DFT results

Task: estimate the r²SCAN+rVV10 result for Pb substituting for Pt in fluorite-type PtGa2 in Fm-3m (1 in 8).
Answer: density of states within about 0.4 eV of the Fermi level 0.351 states/eV per atom